{"compound": "otherwise hydrogen-saturated 2×1 silicon (001) surface", "system": "band of the antisymmetric Si-H stretch of SiH3 bonded to Ge (2 modes per cell) at the reacting site after the step SiH3CH3(g) → SiH3* + CH3* (at the two atoms of one dimer (bare Ge and bare Ge)), 2.4 nm² cell", "method": "rev-vdW-DF2", "remark": "not checked against measurements; the product may have lower forms", "infrared intensity per cell for polarization perpendicular to the surface [km/mol]": 2.3}